First-principles data

intermetallic Sc₂Ru₃Co in R3̄m, #166, Au incorporated on the Co sublattice (AuCo), 1 out of 4
functional: r2SCAN meta-GGA
electronic density of states near the Fermi level (within about 0.4 eV): 0.854 states/eV per atom
spin polarization around the Fermi energy: -16.54 %
net magnetic moment of the simulation cell (spin only): 2.3 Bohr magnetons
largest atomic spin magnetic moment: 1.470 Bohr magnetons